Calculated properties

Formula	Space group	Case	Theory	Calculated bandgap energy [eV]
GaB2P2Sb	P3m1	-	r2SCAN+D4	0.43
RbKHgTe	I-4m2	-	HSE06	2.48
TaTi3C2N2	P4/mmm	-	HSE06	0.00
GeH3Cl	Cmc21	at 6 GPa	rVV10	4.12
TiPtPd2	P4/mmm	on the lattice of HfPtPd2	HSEsol+SOC	0.00
MgZn7S4O4	Cm	-	DD-RSH-CAM	3.15
SnGe	C2/m	-	HSEsol	0.00
Al6PAs2Sb3	P3m1	-0.75% biaxial strain in the (0001) plane	M05	1.62